crystal	space group	system	method	remark	result
H interstitial in an amorphous Sn-Zn mixed oxide (Sn:Zn = 2:1 by moles of metal)	-	charge state q = -1, hydroxyl with r(O–Sn) = 2.09, 2.19 Å and r(H···O) = 1.79 Å to the next O	r2SCAN	a learned potential made the glass; this method's wavenumbers just missed their lab check	harmonic ν(O-H) 3292 cm^-1; O-H bond length 0.988 Å; Bader charge on H 0.64 e
amorphous ternary oxide containing gallium and zinc in a mole ratio of 1 to 2	-	Zn atom (bonded to 4 O; 3.95 Å from the defect) at an O vacancy holding two H (charge 0; as two H on metals; the missing O was bonded to 1 Ga and 3 Zn; nearest metals Zn at 2.0 Å, Ga at 2.2 Å, Zn at 2.3 Å, Zn at 2.3 Å and Ga at 3.3 Å)	LAK on r2SCAN geometries	such values missed their lab check; a learned potential made the glass; the sign means little, as η is near 1	⁶⁷Zn NQCC (C_Q) -19.6 MHz
hexagonal La2O3	P-3m1	N on O's site next to Si on La's site, charge +3, spin 1/2, on the O site with 4 La at a mean 2.39 Å, about C1 symmetry, nucleus: O with 1 Si at 1.64 Å and 3 La at 2.43 to 2.59 Å, 2.75 Å from the atom with the most spin	r2SCAN on HSE06 geometries	-	eQV_zz/h at the ¹⁷O nucleus -2.10 MHz; site spin magnetisation (Voronoi-cell integration) 0.017 electrons
AlN	-	S–Ge defect pair (S_N–Ge_Al), charge -1, spin 1/2, about Cs symmetry, nucleus: N with 4 Al at 1.86 to 1.92 Å, 3.11 Å from the atom with the most spin, mean of 2 alike	r2SCAN on HSE06 geometries	in a test radical the isotropic part was over 25% off the all-electron value	isotropic part of the nitrogen-14 hyperfine tensor 9.14 MHz; ¹⁴N dipolar HFCC A_dip (A∥ = A_iso + 2A_dip) 0.81 MHz
amorphous multicomponent oxide with In, Ga and Zn cations in a mole ratio of 5:1:6	-	O atom (bonded to 3 In and 1 Ga; 3.12 Å from the defect) at interstitial H (charge +1; as a hydroxyl; nearest metals In at 2.6 Å, Zn at 2.7 Å, In at 2.8 Å, In at 2.8 Å and Ga at 2.9 Å)	r2SCAN	not checked against measurements; a learned potential made the glass; without the cell's charged background, about 0.2 eV higher per unit of positive charge; with the core hole its sign may differ	initial-state oxygen 1s core-electron binding energy minus its mean value in the film without defects 0.42 eV; initial-state ΔBE(O 1s) vs. the same atom without the defect 0.06 eV
sulfur substituted on an Si site at the coincidence interface of tetragonal MoSi2(110) with O-terminated low (α) quartz SiO2(0001)	-	A = 1.59 nm² per solute, coincidence lattice of 9:7 surface meshes, azimuthal rotation 19°, SiO2 strained by 4.4% and 4%	r2SCAN	not checked against measurements; an idealized interface, with no sites tried inside the SiO2; the partner has distorted	E_seg,min (from a substitutional site in bulk MoSi2, negative if bound) -2.45 eV
bare TiN(100)	-	Cl atom (bonded to Si, and to Ti of the surface; one of 2 alike) of intact adsorbed SiMe2Cl2, coverage 0.86 per nm²	r2SCAN+rVV10	partly dissociated, with a bond stretched by over 18%; at best metastable, as a reacted form is lower	Cl-Si bond distance 2.43 Å; Cl–Ti bond length to the surface 2.51 Å; height above the topmost non-hydrogen atom of the adsorbate-free surface 2.4 Å
Mo(CO)6 on Si-terminated tetragonal MoSi2(112) with 4.8 preadsorbed I atoms per nm²	-	1.65 nm² of surface per periodic cell	rev-vdW-DF2	-	largest Mo-C bond length inside the adsorbate 2.06 Å; adsorbate C–O bond length 1.15 Å
bare wurtzite ZnO(10-10)	-	ordered monolayer of the phosphonic acid C11H23O3P (R-PO(OH)2 → RPO3H* + H*, R = undec-10-enyl, H* on a surface anion), 3.98 molecules per nm², 2 per cell	r2SCAN+rVV10 on rev-vdW-DF2 geometries	this kind of calculation missed its lab check; such changes were mostly too negative; a proton has passed between the heads, so the equation gives their average form	vacuum level shift ΔE_vac on coating, excluding band bending 0.21 eV
substitutional Ni on Ru sites at the RuAl(110)/TiN(111) interface (N-terminated TiN)	-	solute replacing Ru, d = 0.8 Å from the interface plane, solute density 1/1.64 nm⁻², coincidence cell 13:21, twist 11.3°, ε(TiN) = 1.7%, -1.2%	r2SCAN	not checked against measurements; an idealized interface, with no sites tried inside the TiN	solute segregation energy, referenced to a substitutional site in bulk RuAl (negative values favour segregation) -0.15 eV
interstitial O near the interface of GeO2 on Ge(001)	-	0.6 Å into the amorphous GeO2 from interface 1, bonded to 2 Ge at charge 0, bonded to 2 Ge at charge -2	HSE06	one site in one model; one charge is only metastable; the defect moves or rebonds away from this site; this method missed its lab check; includes rebonding	offset ΔQ of the potential energy minima in the configuration coordinate diagram, 0/-2 21.9 amu^½ Å
H:3C-SiC(001) (2×1 reconstruction)	-	reaction H* + H* → H2(g) (recombinative desorption) at the two atoms of one dimer (Si-H and Si-H), cell cross-section 1.52 nm² parallel to the surface	RPBE//r2SCAN+rVV10	not checked against measurements; other bonds change too	reaction energy to the separated products 2.64 eV; energy of reaction to the adsorbed products (desorption not included) 2.78 eV; E_des (product) -0.14 eV
gas-phase dissociation SbH2(OSiMe3) → SbH(OSiMe3) + H	-	-	r2SCAN-D4//ωB97X-D3(BJ)	not checked against measurements	BDE(0 K) 2.63 eV
clean GaN(10-10)	-	Si atom (bonded to 3 H and N) of intact adsorbed SiH3(NiPr2), adsorbed at a surface density of 1.01 × 10¹⁴ per cm²	HSE06 ΔSCF on r2SCAN+rVV10 geometries	its lab check passed, but had no case like this; at best metastable, as a reacted form is lower	EB(Si 2p3/2) (adsorbate-free surface E_vac = 0, calibrated to one experimental line) 106.71 eV
interstitial sulfur impurity just beneath the (110) face of tantalum	-	S areal density 1.6 nm⁻², energetically preferred site between 2.15 and 4.3 Å deep	rev-vdW-DF2	-	maximal displacement magnitude among host atoms 0.73 Å; lattice distortion energy of the host 2.52 eV
amorphous ternary oxide containing indium and zinc in a mole ratio of 2 to 1	-	Zn atom (bonded to 4 O at 1.87 to 2.19 Å), defect-free, melt-quenched sample 3	LAK on r2SCAN geometries	such values missed their lab check; a learned potential made the glass	⁶⁷Zn NQCC (C_Q) 35.6 MHz
(0001)-oriented β-Si3N4 with 6.0 NH2 and 6.0 NH surface species per nm²	-	band of the antisymmetric deformation of CH3 bonded to O (4 modes per cell) at the reacting site after the step N-H* + SiPh(OMe)3 → N-SiPh(OMe)2* + MeOH, cell covering 1.5 square nanometres	rev-vdW-DF2	such values missed their lab check in r2SCAN+rVV10; the product may have lower forms	ω_harm (intensity-weighted mean) 1439 cm^-1
clean Si0.25Ge0.75(001)-2×1	-	band of the twist of SiH2 bonded to C and Si (mixed with the bend of SiH bonded to two Ge and Si; rock of CH3 bonded to Si; one mode per cell) at the reacting site after the step SiH3CH3(g) → SiH2CH3* + H* (at the two atoms of one dimer (bare Si and bare Si)), cell covering 2.5 square nanometres	PBEsol	the product may have lower forms	wave number (harmonic) 577 cm^-1
cyclo[C(CH3)CHCCHCH] on D0₂₃ ZrAl3(110) with Al termination	-	-	rev-vdW-DF2	-	shortest adsorbate-to-substrate C–Al bond distance 1.98 Å; maximum C-C bond length within the adsorbate 1.50 Å
the reactant complex of the gas-phase reaction MoO2(acac)2 + SiH(NH2)3 → MoH(O)(OSi(NH2)3)(acac)2	-	singlet; second reactant: a molecular model of a hydride on nitride; surface modeled: silicon nitride; acac: acetylacetonate	r2SCAN-D4//ωB97X-D3(BJ)	not checked against measurements	enthalpy relative to the separated reactants at 298 K -29.3 kJ mol⁻¹
c-BAs	-	H–Si defect pair (H_i–Si_B), charge 0, atom: As with 3 B at 2.07 Å and 1 Si at 2.43 Å, 2.4 Å from the defect	HSE06 ΔSCF on r2SCAN geometries	such values missed their lab check; one k-point can split like atoms by about 0.3 eV	As 3d core-level shift relative to the perfect crystal -0.37 eV
bare Rh(111) surface	-	ordered monolayer of the alcohol C4H10O (R-OH → RO* + ½ H2, R = butyl)	rev-vdW-DF2	this kind of calculation missed its lab check	packing density with the lowest energy per molecule among 4.02, 4.6 and 5.36 4.02 molecules/nm²
monoclinic ZrO2	-	Sc–N defect pair (Sc_Zr–N_O), charge -1, spin 1/2, on the O site with 4 Zr at a mean 2.21 Å, about C1 symmetry, nucleus: O with 3 Zr at 2.05 to 2.18 Å, 2.83 Å from the atom with the most spin	r2SCAN on HSE06 geometries	this charge is never the stable one; in a test radical the isotropic part was over 25% off the all-electron value	isotropic part of the ¹⁷O hyperfine tensor -8.63 MHz; anisotropic ¹⁷O hyperfine coupling constant b (A∥ = a + 2b) -5.31 MHz
HfO2	Pca21	Y on Hf's site, charge +1, spin 1, about C1 symmetry, nucleus: Hf with 7 O at 2.02 to 2.18 Å, 2.18 Å from the atom with the most spin	r2SCAN on HSE06 geometries	a lower, rearranged state exists; the defect's images may have set the spin's place; the electron may be partly the host's own; the isotropic part lacks core polarization	¹⁷⁷Hf Fermi contact hyperfine interaction -13.7 MHz; axial part (A∥ − A_iso)/2 of the ¹⁷⁷Hf hyperfine tensor -0.32 MHz